DFT results

[PBEsol] KRhTe2 [P-3m1]: Debye temperature derived from elastic moduli = 226.0 K
[PBEsol] Sc8C3N [R-3m], neutral Sc vacancy (next to 2 C and 1 N), 24-atom cell: N(E) within ~0.4 eV of EF = 0.751 states/eV per atom
[SevenNet-l3i5+D3(BJ) (machine-learned potential)] Na3LiC2O6 [P-6m2]: mean atomic volume = 12.0 Å^3/atom
[SevenNet-l3i5 (machine-learned potential)] CaNbSi2O7 [C2], neutral Si vacancy, 33-atom supercell, referenced to the pure elements: formation energy E_f = 4.41 eV
[HSE06] MgCd3Zn2Te2S4 [Cm]: average bond length from S to its 4 closest atoms = 2.495 Å, average bond length from Te to its 4 closest atoms = 2.735 Å
[optPBE-vdW] stannite-type Cu2CdSnTe4, Fe on the Cu site, x_Fe = 25% (remark: doubtful: the moment doesn't fit the electron count, so bands are partly filled on this k-mesh): total magnetic moment per cell = 3.125 μ_B, maximum spin magnetic moment on a single atom = 2.829 μ_B
[MACE-MPA-0 (machine-learned potential)] Y3SnTe2 [C2/m], Zr on the Y site (site 2 of 2), 1 out of 15: ΔE_sub = 1.56 eV
[PBEsol] Ca3Pd2Au [Cmmm], (010) facet, 22.2-Å-thick slab: N(E) within ~0.2 eV of EF = 0.363 states/eV per atom
[GW (G0W0@r²SCAN)] cubic strontium titanate: theoretical largest Eg near the Fermi energy = 3.447 eV, theoretical energy gap between occupied and unoccupied states = 3.447 eV [experimental value: band gap 3.2 eV (bulk)]
[MACE-MPA-0+D3(BJ) (machine-learned potential)] GeBiTe3 [P-31m]: compression modulus = 33 GPa
[PBEsol+SOC] Tb2Pd2In [P4/mbm], (100) facet, 3.8-Å-thick slab: WF = 2.96 eV
[PET-OMat-S+D3(BJ) (machine-learned potential)] AlSBr [C2/m], Mg on the Al site, 1 out of 12: ΔE_sub = 0.24 eV
[HISS+SOC] Hg2Zn3S5 [Imm2], (100) facet, 7.8-Å-thick slab: ionization energy = 6.88 eV
[r2SCAN] In2Al8N8SbAs [P-4]: conduction-band effective mass = 0.22 mₑ
[LDA] Ag5BiTe6 [C2/m]: N(E) within ~0.4 eV of EF = 0.507 states/eV per atom
[r²SCAN+SOC] Ba2MgAg7 [P-4m2], neutral Mg-on-Ba antisite, 30-atom cell: N(E) within ~0.4 eV of EF = 0.376 states/eV per atom
[PBEsol] Mg4Ag5Sn [P4/mmm]: N(E) within ~0.2 eV of EF = 0.278 states/eV per atom
[r2SCAN] InGaAl2O6 [R3m], Ge on the Ga site, 1 out of 4: lattice parameter a = 3.169 Å, cell length c = 35.78 Å, mean distance between the dopant and its 5 nearest neighbours = 1.853 Å, relative variation of the volume per atom = 0.747 %
[HSE06] MgSc2Au [P4/mmm], Ag on the Mg site, x_Ag = 12.5%: N(E) within ~0.4 eV of EF = 0.380 states/eV per atom
[HSE06] Zr6RuIn [R-3], (10-10) surface, 9.3 Å film: theoretical band gap = 0.00 eV
[SCAN+rVV10] SrMg2Ag2Sn2 [R-3m], (10-10) facet, 6.8-Å-thick slab: N(E) within ~0.2 eV of EF = 0.458 states/eV per atom
[r²SCAN+SOC] Ta3NbV [C2/m], (100) facet, 13.2-Å-thick slab (remark: doubtful: it includes the strain energy of another functional's geometry): surface energy σ = 2.78 J/m²
[vdW-DF] Pt3Cu4 [R3]: N(E) within ~0.4 eV of EF = 0.668 states/eV per atom
[PBEsol] yttrium monocarbide (YC) [C2/m], neutral Y vacancy (5-fold site), simulation box of 24 atoms: N(E) within ~0.4 eV of EF = 0.522 states/eV per atom